Computed values

cluster of 5 Mo atoms on Mo(110) (unreacted on the surface) was studied in r2SCAN+rVV10 (remark: this method missed its lab check), where its energy of the heaped or upright form less the flat-lying form equals 1.61 eV.

Within PBEsol, a cluster of 3 Cu atoms on the bare AlN(10-10) surface (unreacted on the surface) (remark: the same calculation in r2SCAN+rVV10 missed its lab check; the heaped form may be barely stable, or a saddle) is found to have an energy of the heaped or upright form less the flat-lying form of 1.14 eV.

Au_5/α-cristobalite SiO₂(101), F coverage 4.9 per nm² (unreacted on the surface) was studied in rev-vdW-DF2 (remark: the same calculation in r2SCAN+rVV10 missed its lab check; the flat form isn't level), where its energy of the heaped or upright form less the flat-lying form equals 0.02 eV.

Al_4 cluster on the clean Ti-terminated TiN(111) surface (unreacted on the surface) was studied in RPBE (remark: the same calculation in r2SCAN+rVV10 missed its lab check; a larger cell may hold a lower, longer shape; the slab's magnetism may be an artefact), where its energy of the heaped or upright form less the flat-lying form equals 1.22 eV.

Within r2SCAN+rVV10, Au_3/h-BN monolayer (unreacted on the surface) (remark: this method missed its lab check; the flat form may be barely stable, or a saddle; the flat form isn't level) is found to have an energy of the heaped or upright form less the flat-lying form of -0.38 eV.

Within RPBE, a cluster of 5 Ru atoms on the bare RuO₂(110) surface (unreacted on the surface) (remark: the same calculation in r2SCAN+rVV10 missed its lab check; the slab's magnetism may be an artefact) is found to have an energy of the heaped or upright form less the flat-lying form of -1.09 eV.

rhodium cluster (n = 5) on a bare theta-phase TaN(0001) substrate with an tantalum-terminated surface (unreacted on the surface) was studied in r2SCAN+rVV10 (remark: this method missed its lab check; a larger cell may hold a lower, longer shape; the program warned about an electronic state; the slab's magnetism may be an artefact), where its energy of the heaped or upright form less the flat-lying form equals 4.02 eV.

Within rev-vdW-DF2, a 5-atom Al cluster on the bare m-HfO₂(-111) surface (unreacted on the surface) (remark: the same calculation in r2SCAN+rVV10 missed its lab check; the flat form isn't level) is found to have an energy of the heaped or upright form less the flat-lying form of -0.24 eV.

Mo4 cluster on Ru(0001) (unreacted on the surface) was studied in r2SCAN+rVV10 (remark: this method missed its lab check), where its energy of the heaped or upright form less the flat-lying form equals 1.09 eV.

Within HSE06+D3(BJ)//r2SCAN+rVV10, a 6-atom Ag cluster on bare Si(100), with buckled dimers (p(2×2)) (unreacted with the surface) (remark: the same calculation in r2SCAN+rVV10 missed its lab check) is found to have an energy of the heaped or upright form less the flat-lying form of 0.99 eV.

Within RPBE, a 6-atom Ru cluster on Ta(110) (unreacted with the surface) (remark: the same calculation in r2SCAN+rVV10 missed its lab check) is found to have an energy of the heaped or upright form less the flat-lying form of 2.81 eV.

Within r2SCAN+rVV10, Pt3 cluster on Cu(100) (unreacted on the surface) (remark: this method missed its lab check) is found to have an energy of the heaped or upright form less the flat-lying form of 2.27 eV.